diamond cubic Si, Ni$_{\mathrm{Si}}$ defect, q = -1, 1 unpaired spin by HSE06 hybrid DFT (remark: rough, as its electronic state depends on the k-points) -> shortest Ni–Si distance around Ni (×3) 2.24 Å, Ni–Si bond-stretching stiffness for each of the 3 Si atoms closest to Ni 6.7 eV/Å², d(Ni–Si) for the 4th nearest Si atom 2.24 Å, k$_{stretch}$(Ni–Si) for the 4th nearest Si 7.5 eV/Å²